At the B2GP-PLYP-D3(BJ)//ωB97X-D3(BJ) level, the gas-phase dissociative ionization e⁻ + Nb(NH2)4 → Nb(NH2)3 + NH2⁺ + 2 e⁻ (remark: not checked against measurements) shows a thermochemical threshold energy at 0 K of 15.08 eV.